Computed values

Crystal  Method  Remark  Result
Bi diffusion in bulk Cu  r²SCAN  this method missed its lab check  energy difference between substitutional Bi and the most stable state of Bi there 0.00 eV; excess energy of the Bi_Cu–V_Cu defect complex over the most favorable Bi state there 0.55 eV
bismuth diffusion in bulk face-centered cubic iridium  RPBE  the same calculation in r2SCAN missed its lab check  energy difference between substitutional Bi and the most stable state of Bi there 0.00 eV; excess energy of the Bi_Ir–V_Ir defect complex over the most favorable Bi state there 0.71 eV